DFT results

* tetragonal Fe<sub>8</sub>S<sub>4</sub>SeTe<sub>3</sub> (space group I4mm): rev-vdW-DF2 density of states within about 0.4 eV of the Fermi level 0.826 states/eV per atom, energy of mixing from Fe2SSe and Fe2STe in the P4mm structure 1.015 meV/atom
* HfIrCoAl (space group F-43m), neutral Al vacancy, 32-atom cell: DFT (PBEsol) density of states within about 0.4 eV of the Fermi level 0.416 states/eV per atom, spin polarisation near the Fermi level 37.59 %, net spin moment of the cell 4.992 μB, largest spin moment on one atom 0.729 μB
* tetragonal Ca<sub>2</sub>GaPt<sub>4</sub>Sn<sub>3</sub> (space group P-4m2), neutral Ca monovacancy (V<sub>Ca</sub>), supercell of 30 atoms: hybrid DFT (HSE06) density of states within about 0.4 eV of the Fermi level 0.427 states/eV per atom
* tetragonal SiTa<sub>2</sub> (space group I4/mcm), Li-for-Si substitution (Li<sub>Si</sub>), sublattice concentration 1/8: HISS density of states within about 0.4 eV of the Fermi level 0.411 states/eV per atom
* tetragonal NbNi<sub>2</sub>Si<sub>2</sub> (space group I4/mmm), neutral Nb-on-Ni antisite (Nb<sub>Ni</sub>), supercell of 25 atoms: r2SCAN+rVV10 density of states within about 0.4 eV of the Fermi level 0.461 states/eV per atom
* monoclinic Co<sub>2</sub>IrRhY<sub>2</sub> (space group C2/m): PBEsol+SOC (remark: not the ground state) density of states within about 0.4 eV of the Fermi level 1.039 states/eV per atom, largest spin moment on one atom 0.700 μB, largest orbital moment on one atom, in size 0.073 μB
* HfZrN (space group P3m1), O substituting for N, 1 in 9: DFT (PBEsol) density of states within about 0.4 eV of the Fermi level 0.726 states/eV per atom
* cubic InPd<sub>3</sub> (space group Pm-3m), Re-for-Pd substitution (Re<sub>Pd</sub>), sublattice concentration 1/24: SOGGA density of states within about 0.4 eV of the Fermi level 0.705 states/eV per atom
* trigonal Mg<sub>2</sub>Pd<sub>2</sub>Sc (space group P-3m1): hybrid DFT (HSE06) density of states within about 0.4 eV of the Fermi level 0.447 states/eV per atom
* Hf3Ta3Ir10 (space group P2/m): BEEF-vdW density of states within about 0.4 eV of the Fermi level 0.504 states/eV per atom
* trigonal Ga<sub>2</sub>MnRh<sub>3</sub> (space group P-3m1): DFT (r2SCAN) density of states within about 0.4 eV of the Fermi level 0.257 states/eV per atom, spin polarisation near the Fermi level 25.11 %, largest spin moment on one atom 3.909 μB
* hexagonal BTeZr<sub>2</sub> (space group P6<sub>3</sub>/mmc), neutral Te monovacancy (V<sub>Te</sub>), supercell of 32 atoms: r2SCAN+SOC density of states within about 0.4 eV of the Fermi level 0.485 states/eV per atom
* CaCuAs (space group I41md), neutral As-on-Cu antisite, 30-atom cell: DFT (r2SCAN) density of states within about 0.4 eV of the Fermi level 0.203 states/eV per atom
* Mg9LaY2 (space group R-3m), Ba substituting for La, 1 in 4: AM05 density of states within about 0.4 eV of the Fermi level 0.895 states/eV per atom
* Hf4Ta2Al3C3 (space group C2/c): r2SCAN+SOC density of states within about 0.4 eV of the Fermi level 0.311 states/eV per atom
* monoclinic BiCdTl<sub>3</sub> (space group P2<sub>1</sub>/m): DFT (r2SCAN) density of states within about 0.4 eV of the Fermi level 0.433 states/eV per atom
* monoclinic BiGeLa<sub>4</sub>Te<sub>2</sub> (space group P2/m), Hf-for-La substitution (Hf<sub>La</sub>) (next to 1 Bi, 2 Ge and 3 Te), sublattice concentration 1/16: DFT (PBEsol) density of states within about 0.4 eV of the Fermi level 0.384 states/eV per atom
* 1T-Te<sub>2</sub>Ti: HSEsol density of states within about 0.4 eV of the Fermi level 0.334 states/eV per atom
* trigonal HfS<sub>2</sub>SnTe<sub>2</sub> (space group P3m1), neutral Sn monovacancy (V<sub>Sn</sub>) (next to 6 S), supercell of 36 atoms: DFT (LDA) density of states within about 0.4 eV of the Fermi level 0.644 states/eV per atom
* B2 FeSi, Ga-for-Si substitution (Ga<sub>Si</sub>), sublattice concentration 1/16: r2SCAN+rVV10 density of states within about 0.4 eV of the Fermi level 0.151 states/eV per atom
* orthorhombic Au<sub>2</sub>Ca<sub>5</sub>Sn (space group Fmmm): TM density of states within about 0.4 eV of the Fermi level 0.653 states/eV per atom
* tetragonal Ba<sub>3</sub>O<sub>7</sub>Ta<sub>2</sub> (space group I4/mmm), Nb-for-Ta substitution (Nb<sub>Ta</sub>), sublattice concentration 1/4: SOGGA density of states within about 0.4 eV of the Fermi level 0.253 states/eV per atom
* La3Ir2 (space group R-3), Y substituting for La (14-fold site), 1 in 18: TM density of states within about 0.4 eV of the Fermi level 0.792 states/eV per atom
* Sn6Te2Se3 (space group C2): DFT (r2SCAN) density of states within about 0.4 eV of the Fermi level 0.369 states/eV per atom